Calculated properties

Ga2SSeTe in Cm, (010) surface, 3.9 Å film by HSE06 → ionization energy 6.14 eV
cadmium mercury zinc telluride (Cd$_3$Hg$_2$ZnTe$_6$) in P1, triclinic by r²SCAN → calculated widest gap near the Fermi level 0.588 eV, calculated gap between filled and empty levels 0.588 eV
Pt-Ag compound Pt$_3$Ag$_2$ in I4/mmm, tetragonal, (110) facet, 5.9-Å-thick slab by HISS → calculated band gap 0.00 eV
CrPt6Au in P4/mmm, neutral H interstitial, 32-atom cell by r2SCAN-L → density of states within about 0.4 eV of the Fermi level 1.055 states/eV per atom, spin polarisation near the Fermi level 27.03 %, net spin moment of the cell 10.43 μB, largest spin moment on one atom 2.659 μB
Mg-Mn-Pd compound MgMn$_2$Pd$_5$ in I4/mmm, tetragonal, $\mathrm{V_{Pd}}^{0}$ (next to 2 Mg, 4 Mn and 6 Pd), 32-atom host supercell by r²SCAN → mean outward shift of the defect site's first shell of neighbours -0.034 Å, largest shift of a host atom 0.089 Å
Fe-Zn-Al compound FeZn$_2$Al$_6$ in P31m, trigonal, $\mathrm{Li_{Zn}}$, 1/12 substitution by PBEsol → substitution energy 0.31 eV
Mg-Rh-In compound Mg$_5$Rh$_4$In in P4/mmm, tetragonal by HSE06 → calculated band gap 0.00 eV
Ca-Zn-In compound CaZnIn$_5$ in P4/mmm, tetragonal, $\mathrm{Na_{Ca}}$, 1/4 substitution by rev-vdW-DF2 → density of states within about 0.4 eV of the Fermi level 0.437 states/eV per atom
Ba2Ru7O18 in P-1, Au substituting for Ru (site 4 of 4), 1 in 7 by r2SCAN+D3(BJ)-ATM (remark: doubtful: the cells may be in different spin or electronic states, so their differences needn't come from the stated change) → spin polarisation near the Fermi level -22.44 %, net spin moment of the cell 5.195 μB
chromium palladium telluride (CrPd$_{14}$Te) in P4/mmm, tetragonal, $\mathrm{V_{Pd}}^{0}$ (site 4 of 5), 32-atom host supercell, chemical potentials taken from the elemental phases by HSE06 (remark: doubtful: it includes the strain energy of another functional's geometry) → formation energy 0.60 eV
Mn-Re-Au-Ga compound MnReAu$_2$Ga$_4$ in C2/m, monoclinic by HSE06 → net magnetic moment 0.49 μB/atom
BaCa in P4/nmm, (101) surface, 8.3 Å film by HISS → calculated band gap 0.00 eV
HgPbSSe in P2/m, monoclinic by HSE06 → calculated band gap 1.99 eV
Fr2NaRhF6 in Fm-3m, No. 225, Pb_Na defect, 1 in 4 by LDA → net spin moment of the cell 0.998 μB, largest spin moment on one atom 0.241 μB
cobalt palladium silicide (Co$_2$PdSi$_2$) in P4/mbm, tetragonal, $\mathrm{Ge_{Si}}$, 1/12 substitution by HSE06 → density of states within about 0.4 eV of the Fermi level 0.365 states/eV per atom
Sr3GaO in Pm-3m by MACE-MPA-0 (machine-learned potential) → shear modulus (Hill average) 26.38 GPa, Young's modulus (Hill average) 63.86 GPa, elastic constant C11 62.32 GPa, elastic constant C12 23.94 GPa, elastic constant C44 32.66 GPa, Poisson's ratio (Hill average) 0.210
calcium platinum phosphide (CaPtP) in P2$_1$3, cubic by r2SCAN+SOC → calculated band gap 0.00 eV
Ca-Ag compound Ca$_3$Ag$_2$ in P4/mbm, tetragonal, (100) facet, 16.0-Å-thick slab by HSE12s+SOC (remark: doubtful) → density of states within about 0.2 eV of the Fermi level 0.600 states/eV per atom
Nb-Ru compound Nb$_8$Ru in I4/mmm, tetragonal by PET-OMat-S (machine-learned potential) → elastic constant C44 24.83 GPa, highest zone-centre vibration of the computed cell 216.7 cm⁻¹, Poisson's ratio (Hill average) 0.405, longitudinal speed of sound in a polycrystal 5.202 km/s, transverse speed of sound in a polycrystal 2.077 km/s, elastic Debye temperature 268.5 K
Nb-Pd compound Nb$_2$Pd in Fmmm, orthorhombic, (100) facet, 7.2-Å-thick slab by vdW-DF2 (remark: doubtful: it includes the strain energy of another functional's geometry) → surface energy 1.86 J/m2
manganese platinum oxide (MnPt$_3$O$_8$), $\mathrm{Cr_{Pt}}$ in a sheet, 1/9 substitution by r²SCAN → ionization energy 7.44 eV
barium ruthenium germanide (BaRu$_2$Ge$_2$) in Fddd, orthorhombic, (100) facet, 7.9-Å-thick slab by MACE-MPA-0 (machine-learned potential) → surface energy 1.18 J/m2
barium lanthanum oxide (Ba$_4$LaO$_5$) in I4, tetragonal by SevenNet-l3i5 (machine-learned potential) → formation energy -2.61 eV/atom
Y5Sc3As4P4 in C2/m by LDA (remark: doubtful: it includes the strain energy of another functional's geometry) → energy of mixing from Y5Sc3As8 and Y5Sc3P8 in the R-3m structure 7.023 meV/atom